| compound | space group | system | functional | remark | result |
|---|---|---|---|---|---|
| decomposition of surface-bound CH2CHCHCO to surface-bound CHCHCHCO and hydrogen adatom on Rh(111) | - | - | optB88-vdW//rev-vdW-DF2 | the same calculation in rev-vdW-DF2 missed its lab check | activation barrier from the adsorbed reactant 0.69 eV; energy of the transition state relative to the gas-phase reactant -2.18 eV |
| CH3CHCHC(CH3)O adsorbed on Si-terminated CoSi2(111) | - | - | detailed balance with unit sticking on r2SCAN+rVV10//rev-vdW-DF2 | the same calculation in rev-vdW-DF2 missed its lab check on binding energies | log10 of the desorption rate constant in s⁻¹ (200 °C) -2.0; log10 of the desorption rate constant in s⁻¹ (300 °C) 1.7; log10 of the desorption rate constant in s⁻¹ (400 °C) 4.3 |
| monoclinic HfO2 | P21/c | Re on Hf's site, net spin 1 μB at charge +2 and 2 μB at charge +1 | DD-r2SCAN | the host also self-traps holes; such barriers missed their lab check, and real ones can be far lower | Marcus capture barrier (hole capture at charge +1) 0.30 eV |
| alpha-quartz SiO2 | P3221 | C on O's site next to Ge on Si's site, charge -1, spin 1/2, about C1 symmetry, nucleus: O with 2 Si at 1.60 to 1.65 Å, 2.81 Å from the atom with the most spin | HSE06 | - | principal ¹⁷O hyperfine value (smallest in size) -2.87 MHz; principal ¹⁷O hyperfine value (middle in size) -3.04 MHz; principal ¹⁷O hyperfine value (largest in size) -18.1 MHz; core-polarization part of the isotropic ¹⁷O hyperfine coupling 3.87 MHz |
| BPSG oxide with atomic ratios B/Si = 3/14 and P/Si = 2/14 (simulation cell Si28B6P4O75) | - | one Xe atom, at one cell's bottleneck, centred 1.57 Å from the nearest atom of the undisturbed glass, closest contact Xe to O 2.83 Å | r2SCAN+rVV10 | the glass is a bond-switching model; a lower path may be missing | length of the hop over the barrier 7.5 Å; largest net move of an atom of the glass in the hop over the barrier 0.5 Å; barrier of that single hop from its shallower side (at coarser settings) 2.16 eV; barrier of that single hop from its deeper side (at coarser settings) 2.43 eV |
| gas-phase reaction NH2CH2CH2NH2 → CH2CH2NH2 + NH2 | - | - | CCSD(T)//PBE0-D3(BJ) | not checked against measurements | reaction enthalpy at 298 K 358.4 kJ/mol |
| InGaZnO4 | #10 | point defect F_i, Ga and Zn ordered in rows, charge 0, spin 1/2, about Cs symmetry, nucleus: Ga with 4 O at 1.81 to 1.86 Å, 1.81 Å from the atom with the most spin | PBEsol on HSE06 geometries | the isotropic part lacks core polarization | isotropic ⁶⁹Ga hyperfine coupling a -50.1 MHz; axial ⁶⁹Ga hyperfine coupling b (A∥ = a + 2b) 1.90 MHz |
| amorphous Al2O3 surface bearing 7.2 OH groups per nm² | - | tetrakis(dimethylamido)hafnium adsorbed on a full inhibitor layer of bis(dimethylamino)dimethylsilane (bound by SiMe2(NMe2)2 + H* → SiC4H12N* + C2H7N; 1.8 per nm²), 1.11 nm² cell | transition-state theory on optB88-vdW//r2SCAN+rVV10 | not checked against measurements; one patch of a glass that a learned potential made; the slab has a lower form; with estimated vibrations | log10 of the rate constant of molecular desorption in s⁻¹ (150 °C) 10.2; log10 of the rate constant of molecular desorption in s⁻¹ (250 °C) 11.9; log10 of the rate constant of molecular desorption in s⁻¹ (350 °C) 13.1 |
| 4H-SiC | - | point defect Ni_Si, on the hexagonal site of Si, net spin 2 μB at charge 0 and 3 μB at charge -1 | HISS + one-dimensional multiphonon theory with HSE06 coupling | from an extrapolated curve; other routes probably dominate; such values missed their lab check badly, and real capture can be far faster | direct multiphonon capture cross-section at 300 K (hole capture at charge -1) 9.6e-16 cm² |
| clean (0001) facet of Ru | - | reaction Hf(NMe2)4 → C8H23HfN4* + H* (by C-H scission; Hf(NMe2)4 = tetrakis(dimethylamido)hafnium) at a full inhibitor layer of methanesulfonic acid (bound by MeSO3H → CH3SO3* + ½ H2; 5.7 per nm²), less one molecule per cell,, 1.57 nm² cell | r2SCAN+rVV10 | the inhibitors move aside, over an unknown barrier | Bader charge of the reacting Ru atom at the transition state 0.06 e; Bader charge of the reacting C atom at the transition state 0.59 e; Bader charge of the reacting H atom at the transition state -0.15 e |
| lanthanum-doped HfO2, monoclinic P21/c polymorph, 6.25% cation-site substitution, 1.56% of O sites vacant as compensation | - | clamped to the polar phase's (001) plane at -2% biaxial strain, in its own lowest orientation, one quasi-random Hf30La2O63 cell | LDA | not checked against measurements | mean static permittivity (at fixed strain) 17.4; static permittivity normal to the film (at fixed strain, with its long axis along the film's normal and its twofold axis in the film's plane) 15.2; mean optical permittivity 5.03; lowest principal static permittivity (at fixed strain) 14.9; middle principal static permittivity (at fixed strain) 18.2; highest principal static permittivity (at fixed strain) 19.1 |
| Ni(111) with adsorbed AlHCl2 | - | - | detailed balance with unit sticking on rev-vdW-DF2 | this method missed its lab check on binding energies; some starts fell apart, so it may be short-lived | log10 of the desorption rate constant in s⁻¹ (200 °C) -1.3; log10 of the desorption rate constant in s⁻¹ (300 °C) 1.7; log10 of the desorption rate constant in s⁻¹ (400 °C) 3.8 |
| Nb | #229 | point defect Cl_i | PBEsol | not checked against measurements | formation energy relative to that of Cl's most stable site 0.00 eV |
| hydroxylated monoclinic ZrO2(-111), with 4.5 bridging OH per nm² | - | reaction O-H* + MoO2Cl2 → O-MoO2Cl* + HCl at a full inhibitor layer of (dimethylamino)trimethylsilane (bound by SiMe3(NMe2) + H* → SiC3H9* + C2H7N; 3.0 per nm²), 1.33 nm² cell, gas at 10 Pa | transition-state theory on HSE06-D3(BJ)//r2SCAN+rVV10 | not checked against measurements; from a constrained structure, not a true saddle; the top may be a constrained point on the way into the layer; with estimated vibrations | log10 of the net rate per site in s⁻¹, ignoring competing reactions (250 °C) -8.0; log10 of the net rate per site in s⁻¹, ignoring competing reactions (400 °C) -6.5; log10 of the net rate per site in s⁻¹, ignoring competing reactions (550 °C) -5.5 |
| (111)-stacked superlattice of perovskite-structured SrTiO3 and SrZrO3 | - | 1 and 3 cation planes in turn, stress-free, space group P21/c | DD-PBE0 on r2SCAN+rVV10 geometries | not checked against measurements | theoretical band gap 4.88 eV |
| clean Si(111)-2×2 with adatoms | - | reaction SiH3CH3(g) → SiH3* + CH3* (dissociative adsorption; SiH3 goes to the Si rest atom and CH3 to the Si adatom) at an adatom and the nearest rest atom (bare Si and bare Si), 1.54 nm² cell | r2SCAN+rVV10 | its k-points omit Γ, so the gap may be too wide | highest occupied level of the slab (before the step, relative to vacuum) -5.12 eV; lowest unoccupied level of the slab (before the step, relative to vacuum) -4.34 eV |